HSE06 gives La4PdO7 in C2/m (-1% uniaxial strain along [001]) a calculated bandgap of 2.22 eV.
PBEsol0 gives LaHfSbO6 in #149 (+1% biaxial strain in the (11-20) plane, other dimensions held) a calculated bandgap of 5.71 eV.
LDA predicts that Zr2MnS4 in Fd-3m (spins alternating (001) planes) has a calculated bandgap of 0.00 eV.
HSE06 predicts that lead magnesium selenide (Pb3Mg2Se5) in #166 has a calculated bandgap of 0.73 eV.
LDA gives lanthanum nickel phosphide (La2NiP) in #62 a calculated bandgap of 0.00 eV.
HSE06+D3 predicts that C2F6Se in #11 (at 4.5 GPa) has a calculated bandgap of 4.42 eV.
HSE06 gives the Pb-Bi compound Pb7Bi2 in #162 (-0.8% biaxial strain in the (0001) plane) a calculated bandgap of 0.00 eV.
LDA gives CsCl-type ThBi a calculated bandgap of 0.00 eV.
revPBE0 predicts that C14H10N4 in #2 has a calculated bandgap of 4.27 eV.
PBEsol predicts that calcium gallium oxide (Ca2Ga2O5) in #46 (-2.4% uniaxial strain along [010]) has a calculated bandgap of 2.45 eV.
HSE12 predicts that BaAg2GeS3Se in #4 (-2% biaxial strain in the (100) plane) has a calculated bandgap of 1.93 eV.
evGW0@r2SCAN gives Bi2Sb4SeTe8 in #8 (+3.6% biaxial strain in the (001) plane) a calculated bandgap of 0.30 eV.
PBEsol gives the Pt-Ni-Cu-Al compound PtNiCu2Al6 in #156 (-0.5% biaxial strain in the (0001) plane) a calculated bandgap of 0.00 eV.
PBEsol predicts that the Zr-Ni-In compound ZrNi2In5 in #139 (+1.5% biaxial strain in the (001) plane, other dimensions held) has a calculated bandgap of 0.00 eV.
HSE06 gives lithium lanthanum telluride (LiLaTe2) in #166 a calculated bandgap of 1.61 eV.
HSE06 gives uranium vanadium carbide (UVC2) in #62 (+1.5% uniaxial strain along [001]) a calculated bandgap of 0.00 eV.
HSE06 gives Ga4Al3N4As3 in #44 a calculated bandgap of 0.00 eV.
AM05 gives the Ni-Ag-Sn-Pb compound Ni6Ag2SnPb11 in #6 a calculated bandgap of 0.00 eV.
PBEsol predicts that MgHgSeTe in #25 has a calculated bandgap of 0.42 eV.
QSGW gives LaAlP2O6 in #166 (at 15 GPa) (remark: doubtful: the k-points may have missed a band edge, or a crossing of bands) a calculated bandgap of 6.26 eV.
r2SCAN gives molybdenum cobalt silicide (MoCo3Si4) in #146 (+1% biaxial strain in the (0001) plane, other dimensions held) a calculated bandgap of 0.00 eV.
HSE06 gives the Sr-Co compound SrCo3 in #166 a calculated bandgap of 0.00 eV.
PBEsol+DMFT predicts that the Co-Ta compound CoTa in #221 (remark: not the ground state) has a calculated bandgap of 0.00 eV.
LDA predicts that In5AlP3Sb3 in Amm2 (+2.4% uniaxial strain along [010], other dimensions held) has a calculated bandgap of 0.00 eV.